{"compound": "Hf-Mn-Ru compound Hf2MnRu", "space_group": "No. 225", "system": "using the Ta2MnRu cell parameters", "method": "PBEsol+DMFT", "largest long-lived d-shell local moment in the paramagnetic state [Bohr magnetons]": 0.490, "max. d-shell μ_inst [Bohr magnetons]": 1.862, "quasiparticle mass renormalisation": 1.377}
{"compound": "Ni3InC", "space_group": "Pm-3m", "method": "PBEsol+DMFT", "largest long-lived d-shell local moment in the paramagnetic state [Bohr magnetons]": 0.043, "max. d-shell μ_inst [Bohr magnetons]": 1.021, "quasiparticle mass renormalisation": 1.239}
{"compound": "FeAlH6", "space_group": "R-3", "method": "PBEsol+DMFT", "largest long-lived d-shell local moment in the paramagnetic state [Bohr magnetons]": 1.157, "max. d-shell μ_inst [Bohr magnetons]": 1.689}
{"compound": "RuNiAl2", "space_group": "Cmmm", "method": "PBEsol+DMFT", "largest long-lived d-shell local moment in the paramagnetic state [Bohr magnetons]": 0.048, "max. d-shell μ_inst [Bohr magnetons]": 1.347, "quasiparticle mass renormalisation": 1.143}
{"compound": "FeNi2MgN (iron nickel magnesium nitride)", "space_group": "No. 123", "method": "PBEsol+DMFT", "largest long-lived d-shell local moment in the paramagnetic state [Bohr magnetons]": 1.953, "max. d-shell μ_inst [Bohr magnetons]": 2.344}
{"compound": "L12 Ni3Ge", "space_group": "Pm-3m", "method": "PBEsol+DMFT", "largest long-lived d-shell local moment in the paramagnetic state [Bohr magnetons]": 0.076, "max. d-shell μ_inst [Bohr magnetons]": 1.004, "quasiparticle mass renormalisation": 1.547}
{"compound": "palladium dioxide", "space_group": "No. 166", "method": "PBEsol+DMFT", "largest long-lived d-shell local moment in the paramagnetic state [Bohr magnetons]": 0.032, "max. d-shell μ_inst [Bohr magnetons]": 1.110}
{"compound": "Zr-Co-Cu compound ZrCo4Cu", "space_group": "No. 216", "method": "PBEsol+DMFT", "largest long-lived d-shell local moment in the paramagnetic state [Bohr magnetons]": 0.520, "max. d-shell μ_inst [Bohr magnetons]": 1.503, "quasiparticle mass renormalisation": 1.857}
{"compound": "MnIrCoGe (manganese iridium cobalt germanide)", "space_group": "No. 216", "system": "under 9 GPa", "method": "PBEsol+DMFT", "largest long-lived d-shell local moment in the paramagnetic state [Bohr magnetons]": 3.513, "max. d-shell μ_inst [Bohr magnetons]": 3.676}
{"compound": "CuCd2As2O8", "space_group": "No. 2", "method": "PBEsol+DMFT", "largest long-lived d-shell local moment in the paramagnetic state [Bohr magnetons]": 0.856, "max. d-shell μ_inst [Bohr magnetons]": 0.939}
{"compound": "NbNO", "space_group": "No. 109", "method": "PBEsol+DMFT", "largest long-lived d-shell local moment in the paramagnetic state [Bohr magnetons]": 0.000, "max. d-shell μ_inst [Bohr magnetons]": 1.446}
{"compound": "HfZrTiSe6 (hafnium zirconium titanium selenide)", "space_group": "No. 149", "system": "under 0.5 GPa", "method": "PBEsol+DMFT", "largest long-lived d-shell local moment in the paramagnetic state [Bohr magnetons]": 0.000, "max. d-shell μ_inst [Bohr magnetons]": 1.451}
{"compound": "MoSSe", "space_group": "No. 11", "system": "using the ZrSSe cell parameters", "method": "PBEsol+DMFT", "largest long-lived d-shell local moment in the paramagnetic state [Bohr magnetons]": 0.447, "max. d-shell μ_inst [Bohr magnetons]": 1.827, "quasiparticle mass renormalisation": 1.310}
{"compound": "Pt2Pd2Zn", "space_group": "Immm", "method": "PBEsol+DMFT", "largest long-lived d-shell local moment in the paramagnetic state [Bohr magnetons]": 0.059, "max. d-shell μ_inst [Bohr magnetons]": 0.697, "quasiparticle mass renormalisation": 1.053}
{"compound": "Ru-Al-Sn compound Ru2AlSn", "space_group": "No. 123", "method": "PBEsol+DMFT", "largest long-lived d-shell local moment in the paramagnetic state [Bohr magnetons]": 0.064, "max. d-shell μ_inst [Bohr magnetons]": 1.395, "quasiparticle mass renormalisation": 1.140}
{"compound": "Cr3WSb8 (chromium tungsten antimonide)", "space_group": "No. 89", "system": "-3.6% (110) biaxial strain", "method": "PBEsol+DMFT", "largest long-lived d-shell local moment in the paramagnetic state [Bohr magnetons]": 3.553, "max. d-shell μ_inst [Bohr magnetons]": 3.792}